Relaxed structures from a DFT study of O on Sb's site in GaAlSb2 (P-4m2)

They can include metastable forms and reference structures, such as a clean host or a free molecule. Learned potentials proposed many of the starting structures, and made any amorphous part.

A periodic cell (Al12Ga12OSb23, charge +1), relaxed in r2SCAN+rVV10 with forces of up to 0.19 eV/Å left:
48
Lattice="-4.3383 -8.6766 -6.1288 4.3383 -8.6766 6.1288 -8.6766 4.3383 6.1288" pbc="T T T"
O -4.343 -6.492 -3.675
Al -5.979 -6.497 -3.077
Al -2.697 -6.502 -3.1
Sb -2.228 -13.016 -1.568
Sb -2.225 -8.657 -1.558
Sb -2.211 -4.349 -1.566
Sb -6.463 -8.643 -1.549
Sb -6.477 -4.366 -1.517
Ga -4.341 -8.72 0.029
Ga -8.653 -4.315 0.023
Ga -4.334 -4.285 0.019
Ga -4.334 -13.041 0.069
Sb -8.693 -6.517 1.484
Sb -4.319 -6.502 1.492
Sb -0.013 -6.513 1.511
Sb -4.3 -10.863 1.565
Sb 0.033 -10.779 1.566
Sb -8.981 -2.179 1.576
Sb -4.44 -2.166 1.58
Sb -0.066 -2.232 1.561
Al -6.529 -10.855 3.018
Al -10.848 -6.475 3.035
Al -6.507 -6.49 3.01
Al -6.7 -2.176 3.039
Al -2.146 -10.855 3.129
Al -2.181 -6.515 3.077
Al -2.253 -2.161 3.111
Sb -6.44 -13.028 4.546
Sb -6.431 -8.683 4.557
Sb -2.147 -8.673 4.64
Sb 2.093 -8.664 4.561
Sb -6.518 -4.344 4.571
Sb -2.132 -4.349 4.612
Sb -6.521 -0.002 4.556
Ga -8.662 -8.264 5.835
Ga -8.679 3.911 5.812
Ga -8.702 -4.302 6.056
Ga -4.331 -4.348 6.084
Ga -8.699 -0.037 6.065
Ga -4.333 0.026 6.051
Ga -4.316 -8.71 6.18
Ga -0.005 -8.667 6.21
Sb -4.222 -6.499 7.626
Sb -4.321 -2.155 7.572
Sb 0.325 -6.512 7.713
Al -1.986 -6.535 9.125
Al -6.471 -2.162 9.123
Al -6.404 -6.526 9.162

A periodic cell (Al12Ga12OSb23, charge -1), relaxed in r2SCAN+rVV10 with forces of up to 0.18 eV/Å left:
48
Lattice="-4.3383 -8.6766 -6.1288 4.3383 -8.6766 6.1288 -8.6766 4.3383 6.1288" pbc="T T T"
O -4.355 -6.471 -3.38
Al -2.238 -10.821 -3.124
Al -2.669 -6.487 -2.969
Al -6.035 -6.482 -2.948
Sb -2.136 -13.045 -1.62
Sb -6.497 -8.672 -1.497
Sb -2.186 -8.701 -1.539
Sb -6.52 -4.311 -1.471
Sb -2.208 -4.283 -1.515
Ga -4.243 -13.064 -0.02
Ga -4.323 -8.715 0.021
Ga -8.746 -4.291 -0.013
Ga -4.358 -4.264 0.05
Ga -0.025 -4.177 -0.023
Sb 0.068 -11.181 1.414
Sb -0.042 -6.51 1.408
Sb -0.044 -1.833 1.417
Sb -4.226 -10.887 1.5
Sb -8.725 -6.494 1.477
Sb -4.344 -6.506 1.513
Sb -9.012 -2.158 1.568
Sb -4.432 -2.126 1.594
Al -6.419 -10.868 2.971
Al -2.037 -10.883 3.047
Al -6.548 -6.521 3.019
Al -2.159 -6.518 3.045
Al -6.719 -2.162 3.044
Al -2.162 -2.123 3.049
Sb -6.537 -13 4.54
Sb -6.524 -8.723 4.528
Sb 2.172 -8.674 4.528
Sb -2.121 -8.698 4.593
Sb -6.518 -4.356 4.563
Sb -2.09 -4.332 4.563
Sb -6.533 0.024 4.566
Ga -8.696 -12.345 6.04
Ga -8.669 -9.384 6.055
Ga -4.357 -8.736 6.067
Ga 0.051 -8.655 6.142
Ga -8.684 -4.484 6.101
Ga -4.297 -4.337 6.055
Ga -4.362 -0.01 6.108
Sb -4.23 -6.532 7.571
Sb -4.326 -2.193 7.618
Sb 0.317 -6.507 7.709
Al -6.445 -6.534 9.107
Al -2.015 -6.503 9.117
Al -6.575 -2.186 9.095

A periodic cell (Al12Ga12OSb23, charge -3), relaxed in r2SCAN+rVV10 with forces of up to 0.30 eV/Å left:
48
Lattice="-4.3383 -8.6766 -6.1288 4.3383 -8.6766 6.1288 -8.6766 4.3383 6.1288" pbc="T T T"
O -4.472 -6.617 -3.227
Al -2.749 -6.471 -3.11
Al -2.227 -10.942 -3.032
Al -6.163 -6.542 -2.901
Sb -2.2 -8.668 -1.608
Sb -2.225 -4.307 -1.596
Sb -6.554 -8.741 -1.467
Sb -6.538 -4.3 -1.504
Sb -1.915 -13.096 -1.444
Ga -4.17 -13.066 -0.052
Ga -8.798 -4.328 -0.087
Ga -4.321 -8.725 -0.012
Ga -0.057 -8.659 -0.006
Ga -4.348 -4.277 -0.006
Ga -0.057 -4.178 -0.013
Ga 0.054 -16.655 0.147
Sb 0.009 -10.923 1.368
Sb -4.265 -10.891 1.501
Sb -8.748 -6.511 1.471
Sb -4.333 -6.497 1.478
Sb 0.009 -6.424 1.47
Sb -9.025 -2.187 1.511
Sb -0.023 -1.956 1.488
Sb -4.429 -2.14 1.555
Al -6.447 -10.904 3.002
Al -2.06 -10.838 3.026
Al -6.536 -6.55 2.988
Al -2.156 -6.517 3.042
Al -6.721 -2.195 3.009
Al 2.14 -6.536 3.086
Al -2.175 -2.187 3.053
Sb -6.594 -13.091 4.495
Sb -6.532 -8.716 4.5
Sb -6.562 -0.009 4.541
Sb -2.125 -8.693 4.599
Sb 2.284 -8.731 4.57
Sb -6.55 -4.371 4.551
Sb -2.102 -4.361 4.603
Ga -4.376 -8.728 6.034
Ga 0.112 -8.682 6.069
Ga -4.333 -4.383 6.082
Ga -4.415 -0.058 6.133
Ga -8.344 -9.316 6.549
Sb -4.285 -6.57 7.598
Sb -4.354 -2.236 7.642
Sb 0.308 -6.548 7.652
Al -6.546 -6.479 9.1
Al -1.998 -6.539 9.073

A periodic cell (Al12Ga12OSb23, charge -2, atomic moments summing to 0.6 μB), relaxed in r2SCAN+rVV10 with forces of up to 0.22 eV/Å left:
48
Lattice="-4.3383 -8.6766 -6.1288 4.3383 -8.6766 6.1288 -8.6766 4.3383 6.1288" pbc="T T T"
O -4.364 -6.47 -3.339
Al -2.261 -10.857 -3.133
Al -6.053 -6.485 -2.951
Al -2.671 -6.488 -2.971
Sb -2.078 -13.031 -1.607
Sb -2.188 -8.711 -1.56
Sb -6.499 -8.687 -1.51
Sb -6.521 -4.299 -1.488
Sb -2.191 -4.277 -1.547
Ga -4.214 -13.053 -0.05
Ga -0.019 -8.795 -0.018
Ga -4.321 -8.719 0.01
Ga -8.767 -4.3 -0.05
Ga -4.34 -4.258 0.016
Ga -0.024 -4.218 -0.013
Ga 0.003 -16.69 0.073
Ga 0.032 -13.718 0.066
Sb 0.05 -11.096 1.402
Sb -0.021 -6.514 1.431
Sb -0.059 -1.932 1.412
Sb -4.248 -10.887 1.506
Sb -8.729 -6.49 1.468
Sb -4.335 -6.492 1.486
Sb -9.017 -2.163 1.548
Sb -4.427 -2.121 1.569
Al -6.435 -10.869 2.997
Al -2.045 -10.856 3.038
Al -6.534 -6.524 3.001
Al -2.159 -6.519 3.041
Al 2.119 -6.521 2.998
Al -6.715 -2.162 3.023
Al -2.165 -2.156 3.045
Sb -6.573 -13.026 4.531
Sb -6.545 -8.701 4.522
Sb 2.235 -8.677 4.541
Sb -6.536 0.024 4.549
Sb -2.129 -8.691 4.601
Sb -6.529 -4.353 4.551
Sb -2.103 -4.343 4.578
Ga -4.378 -8.723 6.055
Ga 0.087 -8.651 6.102
Ga -4.313 -4.341 6.063
Ga -4.366 -0.011 6.099
Sb -4.248 -6.533 7.58
Sb -4.33 -2.19 7.617
Sb 0.329 -6.507 7.679
Al -6.478 -6.493 9.103
Al -2 -6.493 9.101

A periodic cell (Al12Ga12OSb23, atomic moments summing to 0.4 μB), relaxed in r2SCAN+rVV10 with forces of up to 0.20 eV/Å left:
48
Lattice="-4.3383 -8.6766 -6.1288 4.3383 -8.6766 6.1288 -8.6766 4.3383 6.1288" pbc="T T T"
O -4.351 -6.485 -3.635
Al -5.999 -6.495 -3.074
Al -2.693 -6.499 -3.099
Sb -2.181 -13.023 -1.575
Sb -2.217 -8.664 -1.569
Sb -2.21 -4.337 -1.569
Sb -6.472 -8.65 -1.547
Sb -6.482 -4.356 -1.519
Ga -4.298 -13.049 0.029
Ga -4.335 -8.719 0.02
Ga -8.68 -4.31 -0.011
Ga -4.335 -4.276 0.019
Sb -4.279 -10.871 1.542
Sb 0.045 -10.876 1.506
Sb -8.703 -6.506 1.475
Sb -4.335 -6.501 1.496
Sb -0.029 -6.512 1.476
Sb -0.049 -2.137 1.501
Sb -8.98 -2.179 1.565
Sb -4.425 -2.148 1.577
Al -6.488 -10.863 3.023
Al -10.866 -6.488 3.028
Al -6.528 -6.5 3.014
Al -6.696 -2.171 3.032
Al -2.108 -10.856 3.098
Al -2.182 -6.516 3.067
Al -2.209 -2.161 3.088
Sb -6.486 -13.033 4.553
Sb -6.473 -8.687 4.552
Sb -2.143 -8.679 4.627
Sb 2.137 -8.673 4.556
Sb -6.52 -4.346 4.568
Sb -2.128 -4.347 4.605
Sb -6.525 0.005 4.554
Ga -8.66 -8.655 6.033
Ga -4.336 -8.721 6.136
Ga -8.705 -4.346 6.062
Ga -4.328 -4.34 6.087
Ga -8.704 0.014 6.07
Ga -4.339 0.011 6.066
Ga 0.023 -8.661 6.172
Sb -4.233 -6.515 7.608
Sb -4.322 -2.162 7.603
Sb 0.311 -6.511 7.708
Al -6.419 -6.519 9.148
Al -2.004 -6.523 9.122
Al -6.513 -2.17 9.127
Ga -4.34 -4.36 12.155

A periodic cell (Al12Ga12OSb23, charge +1), relaxed in r2SCAN+rVV10 with forces of up to 0.24 eV/Å left:
48
Lattice="-4.3383 -8.6766 -6.1288 4.3383 -8.6766 6.1288 -8.6766 4.3383 6.1288" pbc="T T T"
O -4.339 -6.417 -3.752
Al -2.704 -6.512 -3.153
Al -5.967 -6.499 -3.125
Sb -2.197 -13.032 -1.586
Sb -2.223 -8.667 -1.598
Sb -6.442 -8.645 -1.582
Sb -2.2 -4.375 -1.587
Sb -6.463 -4.374 -1.542
Ga -4.318 -13.048 0.033
Ga -4.327 -8.715 0.002
Ga -8.637 -4.332 -0.002
Ga -4.325 -4.297 0.001
Sb -4.285 -10.866 1.525
Sb 0.039 -10.793 1.544
Sb -8.675 -6.53 1.456
Sb -4.31 -6.512 1.48
Sb -0.001 -6.521 1.484
Sb -8.963 -2.19 1.536
Sb -4.42 -2.164 1.541
Sb -0.039 -2.241 1.533
Al -6.505 -10.869 2.988
Al -10.825 -6.495 3.012
Al -6.5 -6.511 2.994
Al -6.68 -2.194 3.011
Al -2.141 -10.864 3.105
Al -2.166 -6.515 3.055
Al -2.231 -2.162 3.076
Sb -6.417 -13.037 4.524
Sb -6.417 -8.705 4.54
Sb 2.143 -8.672 4.548
Sb -6.514 -4.361 4.549
Sb -6.5 -0.017 4.523
Sb -2.135 -8.679 4.609
Sb -2.125 -4.347 4.587
Ga -8.64 -8.302 5.842
Ga -8.641 3.933 5.825
Ga -8.703 -4.314 6.035
Ga -8.68 -0.046 6.035
Ga -4.317 0.01 6.025
Ga -4.326 -4.353 6.062
Ga -4.298 -8.718 6.153
Ga 0.017 -8.669 6.162
Sb -4.226 -6.508 7.603
Sb -4.308 -2.166 7.554
Sb 0.325 -6.519 7.676
Al -1.983 -6.546 9.098
Al -6.461 -2.174 9.101
Al -6.401 -6.541 9.151

A periodic cell (Al12Ga12OSb23, atomic moments summing to 0.5 μB), relaxed in r2SCAN+rVV10 with forces of up to 0.53 eV/Å left:
48
Lattice="-4.3383 -8.6766 -6.1288 4.3383 -8.6766 6.1288 -8.6766 4.3383 6.1288" pbc="T T T"
O -4.351 -6.447 -3.582
Al -2.213 -10.814 -3.126
Al -2.707 -6.484 -3.082
Al -6.006 -6.465 -3.019
Sb -2.215 -13.014 -1.587
Sb -2.222 -8.659 -1.574
Sb -2.211 -4.321 -1.552
Sb -6.472 -8.635 -1.532
Sb -6.486 -4.326 -1.481
Ga 0.017 -17.212 0.029
Ga -4.329 -8.696 0.022
Ga -8.711 -4.286 -0.012
Ga -0.031 -4.31 -0.039
Ga -4.326 -4.245 0.043
Ga -4.309 -13.036 0.064
Sb 0.045 -10.813 1.545
Sb -8.705 -6.491 1.473
Sb -4.312 -6.48 1.498
Sb -0.017 -6.494 1.49
Sb -0.059 -2.116 1.478
Sb -4.286 -10.844 1.55
Sb -8.985 -2.159 1.573
Sb -4.413 -2.12 1.594
Al -6.498 -10.877 3.029
Al -6.512 -6.475 2.995
Al -6.691 -2.151 3.037
Al -2.13 -10.849 3.116
Al -2.169 -6.508 3.08
Al -2.188 -2.144 3.095
Sb -6.438 -8.673 4.533
Sb -6.521 -13.026 4.573
Sb -2.133 -8.668 4.641
Sb 2.184 -8.667 4.587
Sb -6.512 -4.33 4.568
Sb -2.12 -4.334 4.611
Sb -6.534 0.023 4.564
Ga -8.663 -8.315 5.839
Ga -8.706 -4.306 6.056
Ga -4.32 -4.332 6.092
Ga -4.346 0.016 6.075
Ga -4.323 -8.698 6.161
Ga 0.05 -8.644 6.168
Sb -4.229 -6.494 7.626
Sb -4.322 -2.157 7.604
Sb 0.321 -6.504 7.724
Al -1.995 -6.498 9.139
Al -6.497 -2.194 9.139
Al -6.403 -6.498 9.179

A periodic cell (Al12Ga12OSb23, charge -1), relaxed in r2SCAN+rVV10 with forces of up to 0.20 eV/Å left:
48
Lattice="-4.3383 -8.6766 -6.1288 4.3383 -8.6766 6.1288 -8.6766 4.3383 6.1288" pbc="T T T"
O -4.356 -6.44 -3.43
Al -2.231 -10.836 -3.122
Al -6.032 -6.477 -2.962
Al -2.679 -6.482 -2.98
Sb -2.114 -13.058 -1.613
Sb -2.187 -8.703 -1.553
Sb -6.487 -8.67 -1.509
Sb -6.519 -4.31 -1.476
Sb -2.213 -4.287 -1.519
Ga -4.238 -13.069 -0.037
Ga -4.317 -8.72 0.016
Ga -8.744 -4.297 -0.015
Ga -4.362 -4.271 0.05
Sb 0.063 -11.212 1.4
Sb -0.042 -6.526 1.399
Sb -0.043 -1.865 1.415
Sb -4.223 -10.894 1.489
Sb -8.725 -6.502 1.472
Sb -4.346 -6.515 1.515
Sb -9.013 -2.162 1.563
Sb -4.435 -2.129 1.59
Al -6.415 -10.867 2.959
Al -2.032 -10.884 3.038
Al -6.553 -6.538 3.022
Al -2.156 -6.523 3.038
Al -6.722 -2.17 3.042
Al -2.167 -2.126 3.045
Sb -6.52 -13.013 4.516
Sb -6.541 -8.741 4.535
Sb 2.165 -8.684 4.512
Sb -2.123 -8.702 4.588
Sb -6.524 -4.366 4.557
Sb -2.091 -4.337 4.556
Sb -6.529 0.018 4.558
Ga -8.686 -12.443 6.002
Ga -4.3 -4.341 6.047
Ga -8.667 -9.529 6.074
Ga -4.361 -8.743 6.057
Ga 0.05 -8.659 6.136
Ga -8.689 -4.51 6.1
Ga -4.355 -0.015 6.097
Ga -8.701 0.138 6.092
Sb -4.237 -6.538 7.56
Sb -4.325 -2.198 7.609
Sb 0.317 -6.51 7.699
Al -6.459 -6.544 9.091
Al -2.019 -6.517 9.1
Al -6.575 -2.184 9.087

A periodic cell (Al12Ga12OSb23, charge -1), relaxed in r2SCAN+rVV10 with forces of up to 0.39 eV/Å left:
48
Lattice="-4.3383 -8.6766 -6.1288 4.3383 -8.6766 6.1288 -8.6766 4.3383 6.1288" pbc="T T T"
O -4.343 -6.287 -3.568
Al -2.204 -10.859 -3.09
Al -6.008 -6.426 -3
Al -2.675 -6.448 -3.023
Sb -2.204 -8.68 -1.572
Sb -2.07 -13.071 -1.548
Sb -6.455 -8.627 -1.53
Sb -6.505 -4.297 -1.467
Sb -2.209 -4.29 -1.512
Ga -4.236 -13.048 -0.036
Ga -0.022 -8.833 -0.031
Ga -4.31 -8.714 0.029
Ga -8.732 -4.295 -0.004
Ga 0.002 -14.112 0.097
Ga -4.353 -4.272 0.069
Sb 0.051 -11.199 1.399
Sb -0.033 -6.521 1.412
Sb -0.023 -1.916 1.442
Sb -4.22 -10.882 1.511
Sb -8.706 -6.498 1.485
Sb -4.352 -6.517 1.538
Sb -8.995 -2.154 1.566
Sb -4.419 -2.118 1.592
Al -6.415 -10.84 2.982
Al -2.15 -6.502 3.047
Al -6.705 -2.171 3.043
Al -2.018 -10.856 3.052
Al -6.554 -6.562 3.068
Al -2.163 -2.111 3.057
Sb -6.492 -13.018 4.505
Sb 2.16 -8.688 4.496
Sb -6.585 -8.759 4.614
Sb -2.121 -8.677 4.598
Sb -6.521 -4.362 4.569
Sb -2.094 -4.318 4.569
Sb -6.515 0.017 4.556
Ga -8.68 -12.599 5.972
Ga -4.359 -8.735 6.059
Ga 0.057 -8.647 6.137
Ga -4.301 -4.337 6.064
Ga -4.334 0.005 6.087
Ga -8.688 0.118 6.09
Sb -4.241 -6.536 7.574
Sb -4.311 -2.178 7.607
Sb 0.323 -6.494 7.694
Al -6.476 -6.546 9.088
Al -2.01 -6.522 9.095
Al -6.559 -2.156 9.099

A periodic cell (Al24Ga24OSb47, charge +1), relaxed in r2SCAN+rVV10:
96
Lattice="8.6766 0 -12.2576 4.3383 13.0149 -6.1288 8.6766 4.3383 12.2576" pbc="T T T"
Sb 10.859 8.673 -13.763
Sb 10.891 13.05 -13.781
Sb 15.128 13.056 -13.774
Ga 13.015 8.683 -12.215
Ga 13.009 12.981 -12.198
Sb 13.055 6.51 -10.704
Sb 8.692 6.564 -10.661
Sb 13.004 10.832 -10.67
Sb 8.705 10.873 -10.738
Sb 17.339 15.189 -10.723
O 8.677 2.179 -9.819
Al 7.045 2.172 -9.216
Al 10.311 2.172 -9.218
Al 6.487 6.502 -9.153
Al 15.186 10.848 -9.157
Al 10.898 6.496 -9.145
Al 10.833 10.849 -9.141
Sb 6.559 4.313 -7.658
Sb 10.796 4.307 -7.652
Sb 6.573 13.019 -7.661
Sb 6.522 8.685 -7.631
Sb 10.838 8.672 -7.618
Sb 15.19 8.672 -7.632
Sb 10.826 13.03 -7.613
Sb 15.17 13.023 -7.623
Ga 4.369 4.322 -6.153
Ga 4.362 0.03 -6.149
Ga 12.987 4.32 -6.146
Ga 8.676 4.387 -6.075
Ga 8.677 8.67 -6.086
Ga 13.018 8.671 -6.106
Ga 13.001 13.025 -6.097
Ga 17.345 13.025 -6.117
Ga 8.69 13.04 -6.042
Sb 4.354 2.177 -4.592
Sb 8.684 2.18 -4.585
Sb 4.363 6.487 -4.605
Sb 12.988 6.487 -4.602
Sb 8.675 10.839 -4.569
Sb 13.005 10.843 -4.588
Sb 17.366 10.842 -4.615
Sb 12.901 15.185 -4.568
Sb 17.314 15.179 -4.576
Sb 8.669 6.526 -4.534
Sb 4.328 10.793 -4.522
Al 15.193 6.5 -3.109
Al 15.194 10.866 -3.081
Al 15.114 15.188 -3.061
Al 6.522 2.176 -3.038
Al 10.845 2.179 -3.03
Al 6.493 6.51 -3.009
Al 10.85 6.51 -3.014
Al 10.849 10.835 -3.025
Al 6.528 10.862 -3.003
Al 19.471 15.2 -3.018
Sb 2.236 4.328 -1.535
Sb 6.496 4.33 -1.478
Sb 10.851 4.342 -1.474
Sb 15.123 4.348 -1.534
Sb 6.504 8.682 -1.479
Sb 10.863 8.671 -1.472
Sb 15.122 8.662 -1.542
Sb 10.811 13.022 -1.516
Sb 15.17 13.017 -1.521
Ga 17.353 9.072 -0.256
Ga 8.672 4.339 0.038
Ga 8.682 8.673 0.037
Ga 8.637 13.032 -0.005
Ga 12.993 13.017 -0.008
Ga 17.348 13.048 -0.015
Ga 4.353 4.308 0.084
Ga 13.003 4.363 0.079
Ga 13.01 8.65 0.083
Sb 8.656 10.863 1.53
Sb 13.018 10.863 1.535
Sb 13.023 15.187 1.514
Sb 4.034 2.167 1.614
Sb 8.782 6.507 1.56
Sb 13.323 6.505 1.61
Al 10.852 15.164 3.046
Al 15.195 15.164 3.043
Al 6.328 2.167 3.064
Al 6.576 6.509 3.078
Al 11.024 6.513 3.051
Al 10.838 10.856 3.061
Sb 6.489 4.332 4.603
Sb 10.867 4.349 4.595
Sb 10.875 8.679 4.593
Sb 10.838 13.018 4.615
Ga 13.015 16.955 5.878
Ga 8.68 4.327 6.097
Ga 8.699 8.676 6.112
Ga 13.012 12.99 6.123
Sb 8.677 6.498 7.62
Al 10.829 6.502 9.159
Al 10.855 10.866 9.177

A periodic cell (Al24Ga24OSb47, charge -1), relaxed in r2SCAN+rVV10 with forces of up to 0.12 eV/Å left:
96
Lattice="8.6766 0 -12.2576 4.3383 13.0149 -6.1288 8.6766 4.3383 12.2576" pbc="T T T"
Al 10.897 10.87 -15.353
Sb 10.86 8.681 -13.795
Sb 10.88 12.995 -13.762
Sb 15.174 13.017 -13.74
Ga 8.697 12.963 -12.275
Ga 8.693 8.49 -12.246
Ga 13.013 8.665 -12.237
Ga 13.022 12.972 -12.204
Sb 8.696 6.149 -10.849
Sb 8.674 10.757 -10.757
Sb 13.029 6.48 -10.733
Sb 13.003 10.817 -10.678
Sb 17.376 15.198 -10.713
O 8.673 2.185 -9.52
Al 6.592 6.492 -9.227
Al 10.808 6.465 -9.235
Al 10.809 10.847 -9.17
Al 15.196 10.845 -9.175
Al 6.999 2.174 -9.084
Al 10.349 2.168 -9.094
Sb 10.805 8.648 -7.682
Sb 6.519 8.676 -7.663
Sb 15.192 8.664 -7.657
Sb 6.495 13.042 -7.682
Sb 10.823 4.343 -7.635
Sb 6.538 4.368 -7.634
Sb 10.807 13.028 -7.627
Sb 15.179 13.023 -7.636
Ga 13.003 4.322 -6.15
Ga 12.986 8.664 -6.171
Ga 4.364 4.391 -6.132
Ga 8.68 4.4 -6.083
Ga 8.667 8.683 -6.109
Ga 4.357 8.862 -6.101
Ga 12.995 13.011 -6.118
Ga 17.367 13.035 -6.135
Ga 8.62 13.055 -6.105
Sb 4.387 2.165 -4.662
Sb 12.963 6.499 -4.652
Sb 4.343 11.204 -4.707
Sb 8.701 2.184 -4.599
Sb 4.337 6.596 -4.606
Sb 13.01 10.819 -4.612
Sb 17.37 10.842 -4.636
Sb 8.655 10.858 -4.595
Sb 12.918 15.178 -4.585
Sb 17.353 15.197 -4.598
Sb 8.654 6.54 -4.538
Al 2.235 2.156 -3.135
Al 6.527 2.171 -3.065
Al 15.127 6.502 -3.139
Al 10.839 10.834 -3.059
Al 15.208 10.811 -3.083
Al 19.515 10.839 -3.06
Al 6.45 10.893 -3.082
Al 15.15 15.165 -3.079
Al 10.863 2.187 -3.044
Al 6.472 6.519 -3.016
Al 10.842 6.516 -3.034
Sb 2.16 4.291 -1.56
Sb 15.224 8.625 -1.552
Sb 6.488 4.324 -1.492
Sb 10.876 4.35 -1.482
Sb 15.212 4.383 -1.545
Sb 6.497 8.717 -1.518
Sb 10.887 8.677 -1.487
Sb 10.832 13.016 -1.528
Sb 15.203 12.981 -1.54
Ga 17.364 5.053 -0.055
Ga 17.374 7.931 -0.058
Ga 4.292 4.284 0.015
Ga 8.68 4.339 0.015
Ga 13.076 4.378 0.024
Ga 13.089 8.636 0.016
Ga 8.69 8.684 -0.001
Ga 8.68 13.024 0.02
Ga 13.026 13.002 -0.024
Sb 8.784 6.515 1.541
Sb 13.063 10.838 1.513
Sb 8.695 10.852 1.541
Sb 13.032 15.183 1.488
Sb 4.018 2.165 1.603
Sb 13.346 6.507 1.6
Al 6.325 2.158 3.037
Al 6.556 6.503 3.041
Al 11.043 6.513 3.033
Al 10.893 10.86 3.061
Al 10.891 15.204 3.067
Al 15.182 15.183 3.059
Sb 6.494 4.328 4.579
Sb 10.872 4.335 4.573
Sb 10.88 8.678 4.589
Sb 10.873 13.037 4.609
Ga 8.684 4.34 6.085
Ga 8.698 8.656 6.109
Sb 8.683 6.493 7.636

A periodic cell (Al24Ga24OSb47, charge -2, atomic moments summing to 0.5 μB), relaxed in r2SCAN+rVV10 with forces of up to 0.12 eV/Å left:
96
Lattice="8.6766 0 -12.2576 4.3383 13.0149 -6.1288 8.6766 4.3383 12.2576" pbc="T T T"
Al 10.897 10.85 -15.354
Sb 10.842 8.677 -13.794
Sb 10.867 12.992 -13.77
Sb 15.161 13.002 -13.759
Ga 8.693 12.993 -12.269
Ga 8.685 8.542 -12.228
Ga 13.002 8.667 -12.245
Ga 13.011 12.974 -12.217
Ga 8.679 0.7 -12.148
Ga 8.686 3.621 -12.149
Sb 8.692 6.239 -10.85
Sb 8.673 10.795 -10.763
Sb 13.021 6.488 -10.734
Sb 12.998 10.822 -10.684
Sb 17.365 15.193 -10.733
O 8.669 2.193 -9.454
Al 6.591 6.525 -9.231
Al 10.796 6.498 -9.235
Al 6.513 10.871 -9.202
Al 10.804 10.86 -9.171
Al 15.19 10.853 -9.178
Al 6.985 2.18 -9.076
Al 10.355 2.175 -9.087
Sb 6.503 8.695 -7.669
Sb 10.808 8.666 -7.671
Sb 15.19 8.67 -7.657
Sb 6.437 13.036 -7.671
Sb 6.529 4.386 -7.646
Sb 10.82 4.363 -7.643
Sb 10.79 13.043 -7.633
Sb 15.176 13.034 -7.642
Ga 12.997 4.335 -6.151
Ga 12.988 8.676 -6.159
Ga 4.362 4.385 -6.134
Ga 8.673 4.404 -6.095
Ga 8.653 8.695 -6.116
Ga 4.351 8.815 -6.091
Ga 12.98 13.024 -6.134
Ga 17.369 13.038 -6.138
Ga 8.583 13.06 -6.131
Sb 4.329 11.115 -4.712
Sb 4.362 2.179 -4.65
Sb 8.687 2.186 -4.608
Sb 12.98 6.507 -4.64
Sb 4.335 6.571 -4.614
Sb 13.008 10.842 -4.618
Sb 17.369 10.85 -4.63
Sb 8.643 10.869 -4.6
Sb 12.917 15.183 -4.586
Sb 17.353 15.206 -4.607
Sb 8.654 6.546 -4.547
Al 2.217 2.166 -3.099
Al 6.512 2.185 -3.07
Al 10.855 2.195 -3.057
Al 2.173 6.49 -3.059
Al 15.141 6.513 -3.106
Al 10.831 10.838 -3.071
Al 15.196 10.815 -3.08
Al 6.431 10.866 -3.092
Al 15.152 15.174 -3.083
Al 6.47 6.515 -3.025
Al 10.844 6.521 -3.042
Sb 2.104 4.313 -1.545
Sb 6.481 4.332 -1.487
Sb 10.882 4.355 -1.485
Sb 15.257 4.372 -1.544
Sb 6.497 8.706 -1.514
Sb 10.889 8.682 -1.491
Sb 15.264 8.653 -1.544
Sb 10.827 13.023 -1.543
Sb 15.201 12.995 -1.544
Ga 4.257 4.303 -0.01
Ga 8.681 4.339 0.008
Ga 13.107 4.381 -0.005
Ga 13.112 8.645 -0.007
Ga 8.69 8.684 -0.004
Ga 8.666 13.023 -0.005
Ga 13.021 13.011 -0.03
Sb 8.782 6.515 1.537
Sb 13.059 10.843 1.506
Sb 8.688 10.857 1.533
Sb 13.028 15.188 1.489
Sb 4.006 2.177 1.585
Sb 13.346 6.513 1.584
Al 6.311 2.168 3.022
Al 6.55 6.51 3.037
Al 11.045 6.519 3.024
Al 10.886 10.87 3.053
Al 10.871 15.22 3.058
Sb 6.491 4.334 4.576
Sb 10.869 4.346 4.572
Sb 10.877 8.686 4.582
Sb 10.871 13.043 4.6
Ga 8.681 4.348 6.089
Ga 8.698 8.665 6.112
Sb 8.681 6.502 7.639
